A C–Hf defect pair (C(Si)–Hf(Si)) in beta-Si₃N₄ (P6₃/m) (defect charge of -2) was studied in r2SCAN meta-GGA (remark: such values missed their lab check), where its initial-state N 1s binding-energy shift from the perfect crystal (one atom 3.6 Å from the defect's centre) equals -1.38 eV, its initial-state Si 2p binding-energy shift from the perfect crystal (one atom 3.7 Å from the defect's centre) equals -1.72 eV, its initial-state N 1s binding-energy shift from the perfect crystal (one atom 3.9 Å from the defect's centre) equals -0.91 eV and its initial-state N 1s binding-energy shift from the perfect crystal (one atom 4.1 Å from the defect's centre) equals -0.99 eV.
Ar bound to the C vacancy in cubic titanium carbide TiC (Fm3̄m) (Ar adjacent to 6 Ti and 12 C) was studied in r2SCAN meta-GGA (remark: not checked against measurements; the lowest interstitial has a host atom off its site, which may take a high barrier to reach), where its binding energy of interstitial Ar to the vacancy (positive if they attract, without zero-point energy) equals 4.03 eV and its binding energy of interstitial Ar to the vacancy (positive if they attract, with zero-point energy) equals 4.03 eV.
the reaction ZrCpCl3* + H* → ZrCpCl2* + HCl* on Al-terminated D023-ZrAl3(110) was studied in rev-vdW-DF2 (remark: this method missed its lab check; the path's real top is probably higher; only an estimate, as no saddle converged), where its activation barrier from the separately adsorbed reactants equals 1.43 eV.
CHCHCC adsorbed on Rh(100) was studied in rev-vdW-DF2, where its net Bader charge on the adsorbate equals -0.65 e, its work function change on adsorption (one adsorbate per 1.16 nm²) equals -0.32 eV and its highest harmonic wavenumber of the adsorbate equals 3008 cm-1.
Within harmonic transition-state theory on r2SCAN+rVV10//rev-vdW-DF2, H abstraction from adsorbed Ru(chd)(CO)₃, giving Ru(cyclo[CH₂CHCHCHCHCH])(CO)₃* and H*, on ruthenium(101̄5) bearing a CO precoverage of 5.9 nm⁻² (1.69 nm² cell, chd: 1,3-cyclohexadiene) (remark: the same calculation in rev-vdW-DF2 missed its lab check on clean surfaces' barriers; the barrier may be far too high, as the path may not begin at the reactant's lowest pose) is found to have a log10 of the forward rate constant in s⁻¹ (200 °C) of -1.1, a log10 of the forward rate constant in s⁻¹ (300 °C) of 1.5 and a log10 of the forward rate constant in s⁻¹ (400 °C) of 3.3.
Within PBEsol on HSE06 geometries, a N–vacancy defect pair (N(B)–V(B)) in h-BN (q=-2, S=1/2, approx. C1, expt. lattice) is found to have a net spin on all the B atoms of 0.25 electrons and a net spin on all the N atoms of 0.75 electrons.
The reaction H* + H* → H2(g) (recombinative desorption) at a threefold atom at the trench's edge and the dimer atom that it bears (In-H and As-H) on otherwise clean InAs(001)-β2(2×4) surface (lateral cell area of 2.96 nm²) was studied in transition-state theory on HSE06-D3(BJ)//r2SCAN+rVV10 (remark: r2SCAN+rVV10 missed its lab check on barriers), where its log10 of the rate constant of crossing the barrier in s⁻¹ (400 °C) equals 2.1, its log10 of the rate constant of crossing the barrier in s⁻¹ (550 °C) equals 4.2 and its log10 of the rate constant of crossing the barrier in s⁻¹ (700 °C) equals 5.6.
Within PBEsol on r2SCAN geometries, Ru on Ni's site in Ni2Al3 (P-3m1) (rich limits set by the pure elements or spontaneous vacancies, ignoring other compounds) (remark: not checked against measurements) is found to have a solution energy (Ni-rich, Ru from bulk Ru) of 0.65 eV and a solution energy (Al-rich, Ru from bulk Ru) of -0.90 eV.
The O atom (of those within 4 Å) whose 1s level changes most at an O vacancy (charge +2) in amorphous In-Ga-Zn oxide (In:Ga:Zn = 2:1:2) was studied in LAK on r2SCAN geometries (remark: such values missed their lab check; a learned potential made the glass; some sites include a lasting rearrangement of the glass), where its size of the quadrupole coupling C_Q of ¹⁷O (mean over 31 sites) equals 3.40 MHz, its size of the quadrupole coupling C_Q of ¹⁷O (lowest of 31 sites) equals 1.27 MHz, its size of the quadrupole coupling C_Q of ¹⁷O (highest of 31 sites) equals 5.72 MHz, its scatter (1σ) of the size of the quadrupole coupling C_Q of ¹⁷O (over 31 sites) equals 1.33 MHz, its size of the quadrupole coupling C_Q of ¹⁷O (mean over the 3 sites where it's bonded to 2 In and 1 Ga) equals 3.51 MHz and its size of the quadrupole coupling C_Q of ¹⁷O (mean over the 5 sites where it's bonded to 2 In, 1 Ga and 1 Zn) equals 2.63 MHz.
Within a collision-limit estimate on r2SCAN-D4//PBE0-D3(BJ), the gas-phase reaction ZrCpF3 → ZrCpF2 + F (remark: not checked against measurements) is found to have a log10 of an upper bound on the high-pressure rate constant in s⁻¹ (200 °C) of -52.0, a log10 of an upper bound on the high-pressure rate constant in s⁻¹ (300 °C) of -40.0 and a log10 of an upper bound on the high-pressure rate constant in s⁻¹ (400 °C) of -31.6.
A Cl atom (in Cl3Ti; bonded to Ti) of the adsorbed product of the step TiCl4 → TiCl3* + Cl* on bare β-Ga2O3(010) (coverage 0.73 per nm²) was studied in HSE06 ΔSCF on r2SCAN+rVV10 geometries (remark: its lab check passed, but had no case like this; the surface is metastable, as it has a lower form; the product may have lower forms), where its core-level Cl 2p3/2 binding energy (from the vacuum level of the adsorbate-free surface, calibrated to one measured line) equals 205.11 eV.
An O atom (bonded to 3 Zr at 1.97 to 2.17 Å; 3.3 Å from the defect's centre; 1.5 Å into the amorphous ZrO2 from the interface) at an O vacancy (charge 0; 2.8 Å into the amorphous ZrO2 from the interface) in a stack of a-ZrO₂/a-SiO₂ stack was studied in PBEsol ΔSCF on HSE06 geometries (remark: atoms' shifts narrowly missed their lab check; one small model of the interface; includes a wider rearrangement of the stack; atoms move off their sites), where its core-level O 1s binding-energy shift (relative to the mean line inside the amorphous ZrO2 without the defect) equals 0.04 eV, its initial-state part of the O 1s shift (relative to the mean line inside the amorphous ZrO2 without the defect) equals -0.07 eV and its final-state (screening) part of the O 1s shift (relative to the mean line inside the amorphous ZrO2 without the defect) equals 0.11 eV.
the reaction Mo((CH3)3CN)2(N(CH3)2)2* → Mo(CH3C(CH2)(CH3)N)((CH3)3CN)(N(CH3)2)2* + H* on Si-terminated tetragonal MoSi2(112) precovered with 19.4 Mo per nm² (lateral cell area: 1.65 nm²) was studied in harmonic transition-state theory on rev-vdW-DF2 (remark: this method missed its lab check on clean surfaces' barriers; an adsorbed state may be short-lived; may be too fast, as any rise to the separated fragments isn't counted), where its log10 of the forward rate constant in s⁻¹ (200 °C) equals 8.4, its log10 of the forward rate constant in s⁻¹ (300 °C) equals 9.2 and its log10 of the forward rate constant in s⁻¹ (400 °C) equals 9.9.
Interstitial Na at the C core of the Frank partial of vacancy type in SiC (P63mc) (4H polytype, Burgers vector 1/4[0001], line along ⟨11-20⟩, fault plane (0001), lowest core structure found, one defect per 12.3 Å of line) was studied in dielectric-dependent r2SCAN hybrid on r2SCAN geometries (remark: the same calculation in r2SCAN missed its lab check in Si; the clean core has a lower form, which was corrected for; the core shifts or is rebuilt, so it depends on the defects' spacing), where its binding energy to the dislocation (positive if they attract, Fermi level at mid-gap, charge 0 at the core and +1 in the bulk) equals 3.94 eV.
A substitutional Sc impurity at the Zn site in zinc blende ZnS (F4̄3m) (optimal growth conditions for doping, Sc at -2.56 eV and Zn at 0 eV on a chemical-potential scale where the pure elements are 0) was studied in r2SCAN with HSE06 band edges (remark: not checked against measurements), where its formation energy with Fermi level at valence band top (charge +1) equals -0.96 eV, its formation energy with Fermi level at valence band top (charge -1) equals 5.62 eV and its formation energy with Fermi level in mid gap equals 0.73 eV.
Ag on Zn's site next to a vacancy of O in wurtzite ZnO (P63mc) (net spin 1 μB at charge 0 and 0 μB at charge -1) was studied in HISS (remark: one charge is never the lowest (negative U); this method missed its lab check), where its transition level above valence band (0/-1) equals 2.23 eV and its transition level below conduction band (0/-1) equals 1.23 eV.
An O atom (bonded to 2 Ga; 3.24 Å from the defect) at interstitial H (charge -1; as a hydroxyl; nearest metals Ga at 2.4 Å, In at 2.6 Å, Ga at 2.7 Å, Ga at 2.8 Å and Ga at 3.1 Å) in amorphous In-Ga-O with In:Ga = 1:2 was studied in HSE06 on r2SCAN geometries (remark: such values missed their lab check; a learned potential made the glass; metals trap two of the electrons, and in HSE06 such forms are almost never as stable as charge +1; includes a lasting rearrangement of the glass), where its quadrupole coupling C_Q of ¹⁷O equals -6.12 MHz.
the reactant complex of the gas-phase abstraction RhH(PF3)4 + OH → Rh(PF3)4 + H2O (doublet) was studied in ωB97X-D3(BJ), where its Rh-H distance (bond that the reaction breaks) equals 1.59 Å, its Rh-H Mayer bond order (bond that the reaction breaks) equals 0.76, its O-H distance (bond that the reaction forms) equals 2.88 Å and its O-H Mayer bond order (bond that the reaction forms) equals 0.00.
the gas-phase dissociative electron attachment e⁻ + ZnEt2(NH3) → ZnEt(NH3)⁻ (as loosely held pieces) + C2H5 was studied in CCSD(T)//ωB97X-D3(BJ) (remark: not checked against measurements), where its thermochemical threshold energy at 0 K equals 2.23 eV.
Within RPBE//rev-vdW-DF2, the reaction Ni(tmeda)Cl2* → NiCl2* + tmeda* on Ni/Si-terminated NiSi(111) precovered with 5.2 Cl per nm² (1.54 nm² cell, tmeda: tetramethylethylenediamine) (remark: the layer rearranges into a higher form than its reference, and a lower one may exist; the search may have missed a lower arrangement of the layer; the path may rise further; only an estimate, as no saddle converged; may be bound too weakly, as this method favours another spin; the reactant is unbound in this method, so this means little) is found to have an activation barrier from the adsorbed reactant of 0.64 eV.
Ta(NtBu)(NEt2)3 adsorbed on Si(111), with one CH3 on each top Si atom (undissociated, 0.65 molecules/nm²) was studied in ωB97M-V//r2SCAN+rVV10 (remark: not checked against measurements), where its adsorption energy (negative if bound) equals -0.94 eV.
the nitrogen vacancy with an added oxygen atom near the interface of Si₃N₄ deposited on the polar faces of GaN (Ga-face GaN(0001)/Si₃N₄, interface no. 1, 1.4 Å on the GaN side) was studied in r2SCAN meta-GGA (remark: one site in one model; shallow levels aren't counted), where its stable charge across the gap of GaN equals 1 e.
The (1 1 0) surface of cubic hafnium carbide HfC (Fm3̄m) (16.4 Å thick slab, stepped cleavage, 4.64 × 6.56 Å surface cell, C atom 1.47 Å below the topmost atom) was studied in r2SCAN meta-GGA, where its Bader charge equals -1.90 e and its shortest C-Hf distance equals 2.129 Å.
the 6-cation-layer rutile (P42/mnm) SnO₂(110) slab in vacuum (2×1 cell, bare, doped with 2 N for O and 1 O vacancy per 43 Å² cell, dopants in the outermost cation layer) was studied in r2SCAN+rVV10 (remark: not checked against measurements), where its mean number of cations bound to N equals 3, its mean bond length of N equals 2.050 Å, its mean Bader charge of N equals -1.48 e, its shortest distance from N to N equals 3.97 Å, its shortest distance from N to O vacancy equals 2.82 Å and its mean change in the bond vectors far from the dopants equals 0.01 Å.